According to r2SCAN+rVV10, Ca2LuAgSe4 (Cmmm) has a theoretical band gap of 2.16 eV. According to r2SCAN meta-GGA, HB4O5F3 (Pc) has a density of 2.64 g/cm³, an energy above competing phases of 24 meV/atom and a cohesive energy of 5.90 eV/atom. At the r2SCAN+rVV10 level, HgTe2O5 (P21/c) shows an energy of formation of -0.92 eV per atom. At the rev-vdW-DF2 level, titanium disilicide (I4/mmm) shows a net moment of 0.00 μB per atom. At the r2SCAN+rVV10 level, Li5InO4 (P2/m) shows a volume of 9.0 Å³ per atom. At the DFT (PBEsol) level, calcium diazenide (I4/mmm) shows a net moment of 0.00 μB per atom. At the r2SCAN meta-GGA level, 2H-LiTaSe2 (P63/mmc) shows a density of 7.97 g/cm³ and a cohesive energy of 4.80 eV/atom. According to DFT (PBE), KLiO (P63/mmc) has an energy of formation of -1.34 eV per atom. According to r2SCAN+rVV10, Nb2WO7F (Cmmm) has an energy of formation of -2.77 eV per atom. According to r2SCAN meta-GGA, LiLuHg6 (P-6m2) has an energy of formation of -0.27 eV per atom. According to r2SCAN meta-GGA, BaCdSbH (P-3m1) has a density of 5.84 g/cm³, an energy above competing phases of 14 meV/atom and a cohesive energy of 2.75 eV/atom. According to r2SCAN meta-GGA, LuCuSb2 (P4/nmm) has a volume of 22.0 Å³ per atom. According to r2SCAN+U, CoNbO4 (I41md) has an energy of formation of -2.18 eV per atom. According to Boltzmann equation in PET-MAD, on a structure that the potential relaxed and DFT didn't, AcPO4 (P21/c) (temperature: 300) has a mean lattice thermal conductivity at 300 K by the Boltzmann equation in a learned potential of 2.33 W/(m K), a lattice thermal conductivity in its best direction at 300 K by the Boltzmann equation in a learned potential of 2.70 W/(m K), a lattice thermal conductivity in its worst direction at 300 K by the Boltzmann equation in a learned potential of 2.03 W/(m K), a ratio of the best direction's lattice thermal conductivity to the worst's at 300 K by the Boltzmann equation in a learned potential of 1.33, a mean lattice thermal conductivity with one isotope of each element at 300 K by the Boltzmann equation in a learned potential of 2.33 W/(m K) and a mean width of the phonons, as a share of their frequency, at 300 K by the Boltzmann equation in a learned potential of 2.3 %. At the linear response in PBEsol level, BaCuS4 (P4/m) shows an electron-phonon coupling λ of 0.23. According to r2SCAN meta-GGA, CH2N2 (P21) (remark: without LO-TO splitting) has a top optical phonon of 3635 cm⁻¹.